Al3Pt2 (space group P-3m1), randomly placed Al vacancies, defect-to-lattice-site ratio 6.0:100, corresponding to 10% of the aluminum positions by DFT (PBEsol) → typical dNN(Pt–Pt) 2.91 Å, typical separation of Pt from its nearest Al neighbour 2.49 Å, typical dNN(Al–Al) 2.86 Å
HF adsorbed on F-terminated Si(111), with one F on each top Si atom, adsorbed without dissociation, 0.87/nm² by r2SCAN+rVV10 (remark: an idealized termination; some Bader basins are ill defined) → net Bader charge of the adsorbate -0.01 e
cleavage of adsorbed cyclo[CH(SiH)CHCHCHCH] into adsorbed cyclopentadienyl and adsorbed SiH on the Si-terminated Mo3Si(110) surface by harmonic transition-state theory on RPBE//rev-vdW-DF2 → log10(k1/s⁻¹), forward step, T = 200 °C 3.3, log10(k1/s⁻¹), forward step, T = 300 °C 4.9, log10(k1/s⁻¹), forward step, T = 400 °C 6.1, log10 of the reverse rate constant in s⁻¹ at 300 °C, per site at unit coverages 6.4
zinc-blende boron phosphide (space group F-43m), O_{P} center, q = -1, O relaxed off-site, no electron–phonon scattering, defect density 1e20 cm⁻³ by PBEsol (partly with r2SCAN force constants) + T-matrix and Boltzmann transport (remark: the same calculation in r2SCAN missed its lab check on dopants that give free carriers; from a small supercell, whose images affect the defect strongly) → average phonon-defect scattering rate at 1.5 THz due to force-constant changes only 0.29 ns⁻¹, average phonon-defect scattering rate at 2 THz due to force-constant changes only 1.1 ns⁻¹, average phonon-defect scattering rate at 3 THz due to force-constant changes only 13 ns⁻¹, average phonon-defect scattering rate at 4 THz due to force-constant changes only 230 ns⁻¹, average phonon-defect scattering rate at 6 THz due to force-constant changes only 110 ns⁻¹, average phonon-defect scattering rate at 8 THz due to force-constant changes only 110 ns⁻¹
CH3O* on Si-terminated Mo5Si3(110) by optB88-vdW//rev-vdW-DF2 (remark: the same calculation in rev-vdW-DF2 missed its lab check) → ΔEf (vs. CH4(g), H2O(g), H2(g)) -0.21 eV
B4 zinc(II) oxide, Cu_{Zn}–V_{Zn}, charge -1, spin 1, about Cs symmetry, nucleus: Zn with 4 O at 1.96 to 2.01 Å, 3.28 Å from the atom with the most spin, mean of 2 alike by DD-PBE0 on HSE06 geometries (remark: the isotropic part lacks core polarization) → isotropic hyperfine coupling constant of ⁶⁷Zn -2.44 MHz, axial component (A∥ − A_iso)/2 of the ⁶⁷Zn hyperfine tensor -0.24 MHz
short-circuited Au(111)/wurtzite Al0.67Sc0.33N(0001)/Au(111) capacitor, single-domain ordered-alloy slab with 8 cation planes, minority cations forming zigzag chains, fcc gold strained to fit the slab, atomically abrupt interfaces by TASK on r2SCAN+rVV10 geometries (remark: not checked against measurements; an electrode reconstructed) → electric field across the film thickness (negative when opposing the polarisation) -5.0 MV/cm
gaseous SCl, name: sulfur monochloride by ωB97X-D3(BJ) → R_S–Cl 1.970 Å
Si3Ge (P-4m2) doped to a level of 2.5×10²⁰/cm³ by replacing 2.08% of its Ge with P, ordered alloy phase, periodic dopants in the neutral charge state, undoped r2SCAN lattice vectors, spin-orbit effects omitted by LAK on r2SCAN geometries (remark: not checked against measurements) → electron–dopant scattering potential (rms matrix element × cell volume) for states 0.38 Å⁻¹ apart and 0.18 eV from the band edge 56 eV Å³
the reaction SiFCH3* → SiCH3* + F* on Ir(111) by harmonic transition-state theory on r2SCAN+rVV10//rev-vdW-DF2 (remark: the same calculation in rev-vdW-DF2 missed its lab check on barriers) → log10(k1/s⁻¹), forward step, T = 200 °C 1.5, log10(k1/s⁻¹), forward step, T = 300 °C 3.5, log10(k1/s⁻¹), forward step, T = 400 °C 4.9, log10 of the reverse rate constant in s⁻¹ at 300 °C, per site at unit coverages 12.3
NiAl (space group Pm-3m), Ni vacancy by RPBE (remark: the same calculation in r2SCAN missed its lab check on diffusion in compounds) → migration energy 2.42 eV, activation energy for diffusion (formation + migration), stoichiometric crystal at 300 °C 3.03 eV
nickel disilicide (NiSi2), (021) surface, fluorite structure, unreconstructed, terrace ending in a whole Si-Ni-Si layer, vicinal to (111), second lowest-energy edge termination in PBEsol at midway chemical potentials, whose least coordinated atom is Ni with 4 neighbours, with 1 fewer Si atom per period than the crystal and its terraces would have by LDA on rescaled PBEsol geometries (remark: not checked against measurements) → vacuum work function 4.71 eV
perovskite CaHfO3, (001) film at +2% biaxial strain, space group P21/m by r2SCAN+rVV10 (remark: not checked against measurements) → ΔE_strain relative to the unstrained structure 56.3 meV per formula unit, average biaxial stress (+ tensile, − compressive) 7.0 GPa
reaction HCl* → Cl* + H* on Si-terminated TiSi(210) (axes b < c < a) by harmonic transition-state theory on r2SCAN+rVV10//rev-vdW-DF2 (remark: the same calculation in rev-vdW-DF2 missed its lab check on barriers; the saddle is mainly another motion than the bond's breaking) → log10(k1/s⁻¹), forward step, T = 200 °C 12.8, log10(k1/s⁻¹), forward step, T = 300 °C 12.8, log10(k1/s⁻¹), forward step, T = 400 °C 12.8, log10 of the reverse rate constant in s⁻¹ at 300 °C, per site at unit coverages 2.5, log10 of the probability of reaction per surface impingement from the gas at 300 °C 0.0
5-atom bismuth nucleus on the clean distorted cubic TaN(100) surface, most stable three-dimensional or standing geometry by DFT (PBEsol) (remark: a soft, vacancy-free slab, unlike the real crystal) → smallest Bi-Bi separation within the cluster 2.97 Å, nearest-neighbour distance to surface N 2.79 Å, cluster charge by Bader (QTAIM) partitioning -0.61 e, ms of the cluster (Hirshfeld, net) 0.0 μ_B, adhesion energy from a single-point free-cluster reference at the supported geometry (positive if bound) 6.82 eV
ruthenium metal (Ru) (space group P6_3/mmc), free-standing 1.71 nm thick (0001) film, 8 layers of atoms, upper face decorated with ordered nitrogen adatoms at an areal density of 7.9 nm⁻² by r2SCAN meta-GGA → vertical distance of nitrogen above the slab's uppermost atom 1.05 Å, shortest N–Ru adsorbate–substrate distance 1.89 Å